First-principles data

Q: What does ωB97M-V/SMD//B3LYP-D4 give for the first intermediate on the reaction path for Si–O cleavage by HF2⁻(aq) in SiO2 modeled as the Si(OSiH3)(OH)2-OSiH3 cluster (4 further explicit waters, etchant at 1 mol/L, associative path; at this point: adduct)?
A: The Wiberg index of the scissile Si–O bond to the leaving group is 0.56, the partial charge on the central Si from IAO population analysis is 1.89 e, the IAO atomic charge on the departing O atom is -1.01 e and the WBI of the newly formed Si–F bond is 0.43.

Q: What does ωB97M-V/SMD//B3LYP-D4 give for the first intermediate in the aqueous cleavage of the Si-O bond of Si(OSiH3)2(OH)-OH (a cluster model of SiO2) by water (3 further explicit waters, in pure water, associative path; at this point: adduct)?
A: The Wiberg index of the scissile Si–O bond to the leaving group is 0.68, the partial charge on the central Si from IAO population analysis is 1.87 e and the IAO atomic charge on the departing O atom is -0.88 e.

Q: What does ωB97M-V/SMD//B3LYP-D4 give for the fourth transition state in the aqueous cleavage of the Si-O bond of Si(CF3)(OH)2-OSiH3 (a cluster model of a low-k film or a silane's monolayer) by water (helped by H3PO4) (3 further explicit waters, etchant at 1 mol/L, associative path; at this point: Si-O breaks)?
A: The Wiberg index of the scissile Si–O bond to the leaving group is 0.18, the partial charge on the central Si from IAO population analysis is 1.75 e and the IAO atomic charge on the departing O atom is -0.87 e.

Q: What does ωB97M-V/SMD//B3LYP-D4 give for TS2 for H3O⁺-promoted hydrolytic cleavage of the Si–O bond of Si(OH)3–OSiH3, a cluster model of SiO2, in water (4 further explicit waters, etchant at 1 mol/L, associative path; at this point: H transfer)?
A: The Wiberg index of the scissile Si–O bond to the leaving group is 0.46, the partial charge on the central Si from IAO population analysis is 1.89 e and the IAO atomic charge on the departing O atom is -0.88 e.